Calculated properties

layer of CN adsorbed on the molybdenum/silicon-terminated (110) face of tetragonal-phase MoSi$_2$, 1.25 nm² cell by rev-vdW-DF2 -> work function Φ at 0.8 nm⁻² 4.64 eV, Δq$_{Bader}$ per adsorbate (mean, negative for electron gain) at 0.8 nm⁻² -1.48 e, work function Φ at 2.4 nm⁻² 6.61 eV, Δq$_{Bader}$ per adsorbate (mean, negative for electron gain) at 2.4 nm⁻² -0.76 e, work function Φ at 5.6 nm⁻² 7.74 eV, Δq$_{Bader}$ per adsorbate (mean, negative for electron gain) at 5.6 nm⁻² -0.78 e
the gas-phase reaction FeCpH(CO)2 → FeCp(CO)2 + H by ωB97M-V//PBE0-D3(BJ) (remark: not checked against measurements; unsure, as CCSD(T) disagrees) -> BDE_298 259.1 kJ/mol, reaction Gibbs free energy at 298 K and 1 bar 222 kJ/mol, reaction Gibbs free energy at 500 K and 1 bar 196 kJ/mol, reaction Gibbs free energy at 700 K and 1 bar 169 kJ/mol
the aqueous conversion of [Sn(SO4)(OH)2(H2O)3] (octahedral, singlet, ligand bound by 1 sulfuryl O) to [Sn(SO4)(OH)2(H2O)2] (octahedral, singlet, ligand bound by 2 sulfuryl O), balanced by liquid water; ligand, in any protonation state: sulfate by LC-ωPBE-D3(BJ)/SMD//B3LYP-D4 with no outer waters (remark: not checked against measurements) -> standard Gibbs energy change (ΔG°, 25 °C) 11.4 kJ/mol
the Σ7 (321)[-111] symmetric tilt grain boundary in CsCl-type RuAl by r²SCAN (remark: not checked against measurements) -> grain-boundary energy γ$_{GB}$ 1.542 J m-2, excess volume per unit interface area 0.24 angstrom
β-Si3N4(0001) with 6.0 OH and 6.0 NH per nm², etch step (*N)2(*NH)SiF + HF(g) + NH3(g) → (*N)(*NH)SiF2 + *NH + NH3(g) (HF breaking the Si-N back bond (to *N), with NH3 as the proton's relay), 1.50 nm² cell by rev-vdW-DF2//r2SCAN+rVV10 (remark: not checked against measurements; a better way to the gas may need less; the surface is metastable, as it has a lower form) -> desorption energy of the gas-phase product 0.44 eV
a-HfO$_2$ slab with 6.7 surface OH per nm², reaction [C2H3O2]* + HfCp2Cl2 → Cl* + [C2H3O2]Hf(C5H5)2Cl* (HfCp2Cl2 = dichlorobis(cyclopentadienyl)hafnium) at a full inhibitor layer of acetic acid (bound by AcOH + OH* → C2H3O2* + H2O; 6.7 per nm²), 1.19 nm² cell by r2SCAN+rVV10 (remark: an unconfirmed saddle; one patch of a glass that a learned potential made) -> Bader net atomic charge of the reacting O at the saddle point -1.27 e, Bader net atomic charge of the reacting Cl at the saddle point -0.68 e
gas-phase reaction GeMe3(vinyl) → GeHMe3 + C2H2 by ωB97M(2)//PBE0-D3(BJ) (remark: not checked against measurements) -> single-step barrier height in enthalpy at 298 K 361.9 kJ/mol
Ta/N co-substituted tetragonal HfO$_2$ of space group P42/nmc, with Ta on 6.25% of cation sites and N on 3.12% of anion sites, stress-free, one quasi-random Hf30Ta2O62N2 cell by HSE06 (remark: not checked against measurements; the tetragonal cell is distorted, and is tetragonal only on average) -> calculated E$_{gap}$ (counting any defect levels) 5.48 eV
Ga dangling bond (backed by three As) with added F near the interface of Al2O3 on In0.5Ga0.5As(110), 0.8 Å into the In0.5Ga0.5As from interface 2, the lower (110) face of In0.5Ga0.5As against Al2O3 by HSE06 (remark: one site in one model) -> total spin moment in charge state 0 0.00 μB, nearest-neighbour distance of the F atom (F–Ga), q = 0 1.812 angstrom, IAO charge of the F atom, charge state 0 -0.56 e
F⁻-induced Si–Ge bond scission in the SiGe model cluster SiH(GeH$_3$)(SiH$_3$)-GeH$_3$ in water, 3 further explicit waters, etchant at 1 mol/L, associative path by LC-ωPBE-D3(BJ)/SMD//B3LYP-D4 (remark: this method missed its lab check; ωB97M-V's barriers for Ge and SiGe are far above those from measured etch rates) -> largest free energy barrier at 25 °C measured from the reactants or any preceding minimum 114.9 kJ/mol, log₁₀(k$_{TST}$/s⁻¹) per bond (25 °C, [etchant] = 1 M) -7.3
the aqueous conversion of [Ba(HO2)(OH)(H2O)6] (distorted dodecahedral, singlet, ligand bound by 1 O, protonated at O) to [Ba(HO2)(OH)(H2O)5] (capped trigonal prismatic, singlet, ligand bound by 1 O, protonated at O), balanced by liquid water; ligand, in any protonation state: peroxide by LC-ωPBE-D3(BJ)/SMD//B3LYP-D4 with no outer waters (remark: not checked against measurements) -> standard Gibbs energy change (ΔG°, 25 °C) 4.7 kJ/mol
an O dangling bond (backed by one Ge) near the interface of GeO2 on Ge(001), 5.0 Å into the amorphous GeO2 from interface 2, total charge 0, reaction: O-H + H′2 → O-H′ + HH′ by HISS + transition-state theory with a kT/h prefactor (remark: one path at one site in one model; not checked against measurements) -> log10(k$_f$/s⁻¹) with zero-point energy correction at 125 °C -25.3, log10(k$_f$/s⁻¹) with zero-point energy correction at 400 °C -9.4, log10 of the ZPE-corrected reverse rate constant in s⁻¹ at 125 °C -25.3, log10 of the ZPE-corrected reverse rate constant in s⁻¹ at 400 °C -9.4
a-InGaZnO$_4$ slab with 6.9 surface OH per nm², reaction O-H* + Hf(NMe2)4 → O-Hf(NMe2)3* + HNMe2 (Hf(NMe2)4 = tetrakis(dimethylamido)hafnium) at a full inhibitor layer of aniline (bound by aniline + OH* → C6H6N* + H2O; 4.3 per nm²), less one molecule per cell,, 1.16 nm² cell by r2SCAN+rVV10 (remark: one patch of a glass that a learned potential made; the slab has a lower form) -> reacting H···N separation at the transition state 1.39 angstrom, reacting Hf···O separation at the transition state 2.31 angstrom, reacting O···H separation at the transition state 1.16 angstrom, reacting Hf···N separation at the transition state 2.26 angstrom
Br_Sc in ScSi(010) (Sc termination, depth 4.8 Å), axes c < a < b, Br relaxes off the site by RPBE on rescaled rev-vdW-DF2 geometries (remark: the same calculation in rev-vdW-DF2 missed its lab check on pure metals; run without spin, though it may be magnetic; metastable, as a structure with a displaced host atom lies lower) -> substitution energy of Br for Sc (Br referenced to gas-phase HBr minus ½ H$_2$, Sc to solid Sc) 4.05 eV
bare Rh(111), surface Rh atom (bonded to 9 Rh, and to O of the adsorbate; 0.1 Å above the adsorbate-free surface's top heavy atom; one of 2 alike) beside intact adsorbed RuO4, coverage 1.01 per nm² by r2SCAN ΔSCF on r2SCAN+rVV10 geometries (remark: its lab check passed, but had no case like this; partly dissociated, with a bond stretched by over 18%; at best metastable, as a reacted form is lower) -> Rh 3d5/2 XPS peak position on a Fermi-referenced binding-energy scale calibrated with one measured line 307.21 eV, Rh 3d5/2 relative binding energy (substrate line set to zero) -0.01 eV, initial-state component of the Rh 3d5/2 binding energy shift with respect to the substrate line -0.08 eV, final-state component of the Rh 3d5/2 CLS (referenced to the substrate line) 0.07 eV
MgO, Ce$_\text{Mg}$ center, charge +2 by PBEsol -> on-site IFC of Ce (isotropic) 27.2 eV/Å²
reaction Ni(cyclo[C(CHCH3)CHCHCHCH])* → Ni* + cyclo[C(CHCH3)CHCHCHCH]* on Al/Ni-terminated NiAl(110) precovered with 2.1 I per nm², 0.94 nm² cell by harmonic transition-state theory on r2SCAN+rVV10//rev-vdW-DF2 (remark: the same calculation in rev-vdW-DF2 missed its lab check on clean surfaces' barriers; only an estimate, as no saddle converged) -> decadic logarithm of the forward rate coefficient in s⁻¹ at 200 °C -5.3, decadic logarithm of the forward rate coefficient in s⁻¹ at 300 °C -2.2, decadic logarithm of the forward rate coefficient in s⁻¹ at 400 °C 0.0, log10 of the reverse rate constant in s⁻¹ at 300 °C, per site at unit coverages 3.8
reaction Ru(CH3)(Cp)* → Ru(Cp)* + CH3* on Ru(0001) by RPBE//rev-vdW-DF2 (remark: no saddle, as the path falls straight to the products; the top lies below the separated reactants or products) -> E$_a$ along the proposed path (from the adsorbed reactant) -0.05 eV
Cu (Fm-3m), jump of one solute Pd atom into a neighboring Cu vacancy, 2.53 Å jump with fractional vector 0, 0.5, 0.5 by RPBE (remark: not checked against measurements) -> migration barrier 0.81 eV
wurtzite-type AlN with zinc substituted on 16.7% and hafnium on 16.7% of the cation sites, (0001) film at 0% biaxial strain, one quasi-random Al32Zn8Hf8N48 cell by r²SCAN (remark: not checked against measurements) -> a-axis lattice constant 3.218 angstrom, lattice constant c 5.067 angstrom
a regular Al-O bond near the interface of Al2O3 on Al0.25Ga0.75N(0001), 1.6 Å into the amorphous Al2O3 from interface 1, the Ga face, (0001), of Al0.25Ga0.75N against Al2O3, total charge 0, reaction: among the atoms of Al-O + HF, a step that breaks O-Al, Al-F, O-H and Al-F and forms O-H, O-Al, Al-F and Al-F by r²SCAN (remark: one path at one site in one model; not checked against measurements) -> energy of the initial state with respect to the neutral site plus free HF -1.08 eV, FS energy referenced to the separated reactants, neutral site and gas-phase HF 1.09 eV
gaseous Ir(OMe), name: methoxoiridium by binary-encounter-Bethe (BEB) theory on Hartree-Fock orbitals with an ωB97M-V threshold (remark: not checked against measurements; its ionization threshold is unsure; Hartree-Fock's electronic state may differ from DFT's) -> ⟨σ$_{ion}$ v⟩ for Maxwellian electrons at kT_e = 2 eV 5e-16 m³/s, ⟨σ$_{ion}$ v⟩ for Maxwellian electrons at kT_e = 3 eV 3.3e-15 m³/s, ⟨σ$_{ion}$ v⟩ for Maxwellian electrons at kT_e = 5 eV 1.8e-14 m³/s, ⟨σ$_{ion}$ v⟩ for Maxwellian electrons at kT_e = 10 eV 8.2e-14 m³/s
Cu$_2$O(100) slab with 5.6 bridge-bonded OH per nm² (native Cu oxide model), inhibitor layer of butanal (bound by butanal → C4H8O*), 1.43 nm² cell by HSE06-D3(BJ)//r2SCAN+rVV10 (remark: r2SCAN+rVV10 missed its lab check on layers' densities and losses; sensitive to the site; this layer may not form) -> saturation coverage, until sites run out or further molecules gain over 0.5 eV less than the first 5.6 molecules per nm²
F atom transfer from adsorbed SiFI to the Si-terminated Mo$_3$Si(110) surface, leaving SiI* by RPBE//rev-vdW-DF2 (remark: not checked against measurements) -> ΔE$_r$ (each adsorbed species calculated separately) 0.01 eV
free pair of neutral molybdenum and osmium atoms, lowest electronic state found, spin-unrestricted by scalar-relativistic MP2 (remark: less sure, as one determinant describes the pair poorly; unlike r2SCAN's) -> N$_α$ − N$_β$ at R = 1.6 Å 0.00, N$_α$ − N$_β$ at R = 1.8 Å 0.00
clean α-Al$_2$O$_3$(0001), C atom (bonded to O and Co; one of 2 alike) of intact adsorbed CoCp(CO)2, coverage 0.73 per nm² by r2SCAN ΔSCF on r2SCAN+rVV10 geometries (remark: its lab check passed, but had no case like this; less sure, as electrons probably drifted into a level that the hole pulls down) -> C 1s BE (vs. E$_{vac}$ of the adsorbate-free surface, one-point calibration to experiment) 293.29 eV
α-quartz SiO$_2$ (P3$_2$21, trigonal), Pt$_\text{Si}$ center, net spin 1 μB at charge -3 and 0 μB at charge -4 by HISS (remark: one charge is never the lowest (negative U); an unsure charge correction; this method missed its lab check) -> (-3/-4) charge transition level above the VBM 7.97 eV, (-3/-4) charge transition level below the CBM 1.00 eV
Sc/F co-substituted polar orthorhombic ZrO$_2$, Sc at 12.5% of the cation sublattice and F at 6.25% of the anion sublattice, stress-free, one quasi-random Zr28Sc4O60F4 cell, uniform polarization reversal through the tetragonal structure by r2SCAN+rVV10 (remark: not checked against measurements) -> activation barrier for ferroelectric switching 51.9 meV per formula unit, E$_{reversed}$ − E$_{initial}$ (dopants fixed in place) 7.1 meV per formula unit, ferroelectric polarization P$_s$ along c, half of the total reversal 2P_s 48.9 μC/cm²
a free-standing (100) film of 6 cation layers cut from polar orthorhombic (Pca21) ZrO2, polar axis c, with 1 NH3 taken up on each face per 26 Å² cell by LDA on r2SCAN+rVV10 geometries (remark: not checked against measurements; sensitive to the arrangement of H) -> absolute difference in E$_{vac}$ between the top and bottom surfaces 0.00 eV
Zn in place of one Rh atom 3.3 Å below the Si-terminated MnP-type RhSi(011) surface, axes b < a < c by r2SCAN+rVV10 on rescaled rev-vdW-DF2 geometries (remark: the same calculation in rev-vdW-DF2 missed its lab check on pure metals) -> substitution energy of Zn for Rh relative to bulk Zn and bulk Rh 1.93 eV
Br atom transfer from adsorbed SiBrCl$_2$ to the Si-terminated NbSi$_2$(10-12) surface, leaving SiCl$_2$* by optB88-vdW//rev-vdW-DF2 (remark: the same calculation in rev-vdW-DF2 missed its lab check) -> activation barrier relative to the adsorbed reactant 0.16 eV
ionizing collision of an electron with a free HfCl$_2$(NH$_3$) molecule producing HfCl(NH$_3$) + Cl⁺ + 2e by B2GP-PLYP-D3(BJ)//ωB97X-D3(BJ) (remark: not checked against measurements) -> thermochemical threshold E$_{th}$(0 K) 17.78 eV